crystal	space group	system	theory	shortest Zn-Se distance (among the unstrained crystal's neighbours, at the highest stress) [Å]	longest Zn-Se distance (among the unstrained crystal's neighbours, at the highest stress) [Å]
cubic ZnSe	F-43m	in shear on (111) along [1-10], other stresses relaxed	r2SCAN	2.43	2.57